First-principles data

Task: estimate the r2SCAN result for a random solid solution of Mo3Se2Te2 (No. 148).
Answer: heat of mixing 10.6 meV/atom, interaction parameter Ω 0.074 eV per shared site, crystal density 6.83 g/cm³ and unit-cell volume increase over the Vegard value 0.4 %

Task: estimate the r2SCAN result for a random solid solution of (CoxIr1−x)2Al9 (x = 0.75) (No. 14).
Answer: heat of mixing 3.7 meV/atom, interaction parameter Ω 0.108 eV per shared site, crystal density 4.28 g/cm³ and unit-cell volume increase over the Vegard value 0.1 %